Simulation summary

VO (space group No. 59) was studied in HSE06, where its computed direct gap Eg^dir equals 3.59 eV.
Within r2SCAN, AuScGeO5 (space group No. 2) is found to have a computed direct gap Eg^dir of 1.05 eV.
Ba2InPaO6 (space group No. 87) was studied in r2SCANh, where its computed direct gap Eg^dir equals 4.73 eV, its computed Eg (with SOC) equals 4.40 eV, its mass per unit volume equals 7.49 g/cc and its formation energy ΔEcp relative to the most competing phases equals -66 meV atom⁻¹.
CdFe2OTe3 (space group No. 26) was studied in HSE06, where its computed direct gap Eg^dir equals 1.02 eV and its computed Eg (with SOC) equals 0.80 eV.